DFT results

Formula & Space group & Theory & Volume [Å³ per atom] \\
\hline
calcium silver sulfide (CaAg$_2$S$_2$) & P-3m1 & DFT (r2SCAN) & 20.7 \\